Computed values

Li<sub>3</sub>Ge (space group Immm) by DFT (PBEsol) => lattice constant c 6.214 Å, ρ<sub>calc</sub> 2.603 g/cm^3
Mg<sub>3</sub>Y<sub>2</sub>Au<sub>4</sub>, (10-10)-oriented film, around 8 Å in thickness, indices relative to the ordered structure's axes by rMGGAC => density of states within about 0.2 eV of the Fermi energy 0.509 states/eV per atom
In3SbTe6 (space group P21/m), Se substituting for Te (site 1 of 6), 1 in 24 by rVV10 => density of states within about 0.4 eV of the Fermi energy 0.250 states/eV per atom
Zr6NO (space group P-31c), neutral Zr vacancy, 32-atom cell by mBEEF => density of states within about 0.4 eV of the Fermi energy 0.724 states/eV per atom